Simulation summary

a regular Al-O bond near the interface of an amorphous Al2O3 film on SnO(001) (0.4 Å into the amorphous Al2O3 from interface 1, total charge 0, reaction: Al-O + HF → Al-F + H-O) was studied in RPBE (remark: one path at one site in one model; the bonds that change differ from those named; an end point may not be fully relaxed; may include a change elsewhere in the stack; more than one step, with one saddle converged; HSE06 and r2SCAN have different tops; not checked against measurements), where its energy of the transition state relative to the neutral site alone and HF in the gas equals 1.49 eV.